DFT results

Q: What does HSE06 at r2SCAN's lattice give for a pair made of the silicon vacancy and an oxygen interstitial defect in β-silicon nitride (P63/m, No. 176) (charge +3, C1 symmetry)?
A: The average distance between the defect O atom and 2 neighboring N atoms is 1.388 Å.